Computed values

MgV6O15 in Cm, monoclinic / r2SCAN+U / electron occupation of the 3d subshell per vanadium atom: 2.9 / DOS-weighted average of E − EF over occupied V 3d states: -5.00 eV / electron occupation of the 2p subshell per oxygen atom: 4.8 / DOS-weighted average of E − EF over occupied O 2p states: -4.45 eV
C14H16O8S in P2_1, monoclinic / r2SCAN+rVV10 / electron occupation of the 3p subshell per sulfur atom: 1.4 / occupied S 3p band center relative to the valence band maximum: -6.79 eV
Hf4AlC3 in P6_3/mmc, hexagonal / r2SCAN / electron occupation of the 5d subshell per hafnium atom: 2.8 / electron occupation of the 3p subshell per aluminum atom: 2.3 / DOS-weighted average of E − EF over occupied Al 3p states: -2.23 eV / electron occupation of the 2p subshell per carbon atom: 3.3 / DOS-weighted average of E − EF over occupied C 2p states: -3.30 eV
La2PbSe in I4_1/amd, tetragonal / r2SCAN+rVV10 / electron occupation of the 5d subshell per lanthanum atom: 2.0 / electron occupation of the 4f subshell per lanthanum atom: 0.1 / DOS-weighted average of E − EF over occupied La 4f states: -1.48 eV / electron occupation of the 6s subshell per lead atom: 1.4 / DOS-weighted average of E − EF over occupied Pb 6s states: -8.08 eV / electron occupation of the 6p subshell per lead atom: 2.9
ordered SrMg0.5Zn3.5 in P-4m2, tetragonal / r2SCAN / electron occupation of the 3d subshell per zinc atom: 10 / DOS-weighted average of E − EF over occupied Zn 3d states: -7.37 eV
Cu2ZnHfS4 in I-42m, tetragonal / r2SCAN / electron occupation of the 3d subshell per copper atom: 9.7 / occupied Cu 3d band center relative to the valence band maximum: -1.55 eV / electron occupation of the 3d subshell per zinc atom: 10 / occupied Zn 3d band center relative to the valence band maximum: -7.08 eV / electron occupation of the 5d subshell per hafnium atom: 2.6 / electron occupation of the 3p subshell per sulfur atom: 4.9
NiPdIn4 in I4/mcm, tetragonal / r2SCAN / electron occupation of the 3d subshell per nickel atom: 9.0 / DOS-weighted average of E − EF over occupied Ni 3d states: -1.85 eV / electron occupation of the 4d subshell per palladium atom: 9.3 / DOS-weighted average of E − EF over occupied Pd 4d states: -3.47 eV / electron occupation of the 5s subshell per indium atom: 1.1 / DOS-weighted average of E − EF over occupied In 5s states: -5.57 eV
Sm2CoMnO6 in P21/c / r2SCAN+U / electron occupation of the 5d subshell per samarium atom: 1.2 / occupied Sm 5d band center relative to the valence band maximum: -3.45 eV / electron occupation of the 3d subshell per cobalt atom: 7.1 / occupied Co 3d band center relative to the valence band maximum: -2.74 eV / electron occupation of the 3d subshell per manganese atom: 4.8 / occupied Mn 3d band center relative to the valence band maximum: -4.23 eV
CaPd2Al2 in P4/nmm, tetragonal / r2SCAN / electron occupation of the 4d subshell per palladium atom: 9.4 / DOS-weighted average of E − EF over occupied Pd 4d states: -3.79 eV / electron occupation of the 3p subshell per aluminum atom: 2.3 / DOS-weighted average of E − EF over occupied Al 3p states: -2.90 eV
K2LaNb5O15 in P4/mbm / r2SCAN / electron occupation of the 4d subshell per niobium atom: 2.5 / occupied Nb 4d band center relative to the valence band maximum: -3.83 eV / electron occupation of the 2p subshell per oxygen atom: 4.9 / occupied O 2p band center relative to the valence band maximum: -2.32 eV
CoCuZnGa in P4mm / r2SCAN / electron occupation of the 4s subshell per gallium atom: 1.2 / DOS-weighted average of E − EF over occupied Ga 4s states: -7.67 eV / electron occupation of the 4p subshell per gallium atom: 2.7 / DOS-weighted average of E − EF over occupied Ga 4p states: -4.52 eV
NiCrTe4 in C2/m, monoclinic / r2SCAN+rVV10 / electron occupation of the 5p subshell per tellurium atom: 4.2 / DOS-weighted average of E − EF over occupied Te 5p states: -3.03 eV
La3Pt4Sn4 in Immm, orthorhombic / r2SCAN / electron occupation of the 5s subshell per tin atom: 1.3 / DOS-weighted average of E − EF over occupied Sn 5s states: -7.87 eV / electron occupation of the 5p subshell per tin atom: 2.8 / DOS-weighted average of E − EF over occupied Sn 5p states: -2.90 eV
Hf3Mo2Zn in Cmmm, orthorhombic / r2SCAN / electron occupation of the 5d subshell per hafnium atom: 3.1 / DOS-weighted average of E − EF over occupied Hf 5d states: -1.76 eV / electron occupation of the 4d subshell per molybdenum atom: 5.5 / DOS-weighted average of E − EF over occupied Mo 4d states: -1.49 eV / electron occupation of the 3d subshell per zinc atom: 9.9 / DOS-weighted average of E − EF over occupied Zn 3d states: -7.16 eV
SrCaPb2Br8 in P2/m, monoclinic / r2SCAN+rVV10 / electron occupation of the 6s subshell per lead atom: 2.0 / occupied Pb 6s band center relative to the valence band maximum: -6.32 eV / electron occupation of the 6p subshell per lead atom: 1.3 / electron occupation of the 4p subshell per bromine atom: 5.6 / occupied Br 4p band center relative to the valence band maximum: -1.58 eV
ZrRu5Ga4 in P4/mmm, tetragonal / r2SCAN / electron occupation of the 4p subshell per gallium atom: 2.0 / DOS-weighted average of E − EF over occupied Ga 4p states: -3.82 eV
La6Ni4RuAl3Sn in P-6m2, hexagonal / r2SCAN / electron occupation of the 4d subshell per ruthenium atom: 7.4 / DOS-weighted average of E − EF over occupied Ru 4d states: -2.12 eV / electron occupation of the 3p subshell per aluminum atom: 2.3 / DOS-weighted average of E − EF over occupied Al 3p states: -2.57 eV / electron occupation of the 5s subshell per tin atom: 1.4 / DOS-weighted average of E − EF over occupied Sn 5s states: -6.94 eV
LuNiSn4 in Cmmm, orthorhombic / r2SCAN / electron occupation of the 5s subshell per tin atom: 1.4 / DOS-weighted average of E − EF over occupied Sn 5s states: -7.68 eV / electron occupation of the 5p subshell per tin atom: 2.7 / DOS-weighted average of E − EF over occupied Sn 5p states: -3.59 eV
Pt4BiP in C2/m, monoclinic / r2SCAN / electron occupation of the 3p subshell per phosphorus atom: 3.3 / DOS-weighted average of E − EF over occupied P 3p states: -6.10 eV
K2SrNpSe4 in P2/m / r2SCAN+rVV10 / electron occupation of the 3p subshell per potassium atom: 6.0 / occupied K 3p band center relative to the valence band maximum: -13.08 eV / electron occupation of the 6d subshell per neptunium atom: 2.3 / electron occupation of the 5f subshell per neptunium atom: 3.9 / occupied Np 5f band center relative to the valence band maximum: -0.68 eV / electron occupation of the 4p subshell per selenium atom: 4.9
Na2NiGaO4 in P2/m / r2SCAN+U / electron occupation of the 2p subshell per oxygen atom: 5.1 / occupied O 2p band center relative to the valence band maximum: -2.82 eV
CeAgP4O12 in P2_1/c, monoclinic / r2SCAN+U / electron occupation of the 4d subshell per silver atom: 10 / occupied Ag 4d band center relative to the valence band maximum: -2.44 eV / electron occupation of the 5d subshell per cerium atom: 1.0 / occupied Ce 5d band center relative to the valence band maximum: -6.27 eV / electron occupation of the 4f subshell per cerium atom: 1.2 / occupied Ce 4f band center relative to the valence band maximum: -0.22 eV
Y2GaP in Cmcm, orthorhombic / r2SCAN / electron occupation of the 4d subshell per yttrium atom: 1.9 / electron occupation of the 4s subshell per gallium atom: 1.1 / DOS-weighted average of E − EF over occupied Ga 4s states: -6.28 eV / electron occupation of the 4p subshell per gallium atom: 2.4 / DOS-weighted average of E − EF over occupied Ga 4p states: -1.89 eV / electron occupation of the 3p subshell per phosphorus atom: 4.0
KTeF5 in Pbcm, orthorhombic / r2SCAN / electron occupation of the 2p subshell per fluorine atom: 5.6 / occupied F 2p band center relative to the valence band maximum: -2.81 eV
Ti3Sn2V(PO4)6 in R3, rhombohedral / r2SCAN+U / electron occupation of the 3d subshell per vanadium atom: 3.1 / occupied V 3d band center relative to the valence band maximum: -3.04 eV / electron occupation of the 3p subshell per phosphorus atom: 1.0 / occupied P 3p band center relative to the valence band maximum: -7.65 eV / electron occupation of the 2p subshell per oxygen atom: 5.0 / occupied O 2p band center relative to the valence band maximum: -5.41 eV
Ca3MgPd4 in P4/mmm, tetragonal / r2SCAN / electron occupation of the 4d subshell per palladium atom: 9.7 / DOS-weighted average of E − EF over occupied Pd 4d states: -2.80 eV
hedenbergite (CaFeSi2O6) / r2SCAN+U / electron occupation of the 3d subshell per iron atom: 6.2 / occupied Fe 3d band center relative to the valence band maximum: -3.41 eV / electron occupation of the 3p subshell per silicon atom: 0.9 / occupied Si 3p band center relative to the valence band maximum: -6.83 eV / electron occupation of the 2p subshell per oxygen atom: 5.2 / occupied O 2p band center relative to the valence band maximum: -5.08 eV
CaSc4Ag5 in P4/mmm, tetragonal / r2SCAN / electron occupation of the 3d subshell per scandium atom: 1.9 / DOS-weighted average of E − EF over occupied Sc 3d states: -1.74 eV / electron occupation of the 4d subshell per silver atom: 9.8 / DOS-weighted average of E − EF over occupied Ag 4d states: -5.30 eV
LaNi2SnGe in P4/nmm, tetragonal / r2SCAN / electron occupation of the 5d subshell per lanthanum atom: 2.2 / DOS-weighted average of E − EF over occupied La 5d states: -2.64 eV / electron occupation of the 4f subshell per lanthanum atom: 0.2 / DOS-weighted average of E − EF over occupied La 4f states: -1.78 eV / electron occupation of the 3d subshell per nickel atom: 8.9 / DOS-weighted average of E − EF over occupied Ni 3d states: -1.83 eV
CuCr4TiSe8 in F-43m, cubic / r2SCAN / electron occupation of the 4p subshell per selenium atom: 4.7 / DOS-weighted average of E − EF over occupied Se 4p states: -3.58 eV
Mo4Co2C in Fd-3m / r2SCAN / electron occupation of the 4d subshell per molybdenum atom: 5.2 / DOS-weighted average of E − EF over occupied Mo 4d states: -3.11 eV / electron occupation of the 3d subshell per cobalt atom: 7.8 / DOS-weighted average of E − EF over occupied Co 3d states: -2.37 eV / electron occupation of the 2p subshell per carbon atom: 3.2 / DOS-weighted average of E − EF over occupied C 2p states: -5.21 eV
La4RuAg3 in P4/mmm, tetragonal / r2SCAN / electron occupation of the 4d subshell per silver atom: 9.7 / DOS-weighted average of E − EF over occupied Ag 4d states: -5.09 eV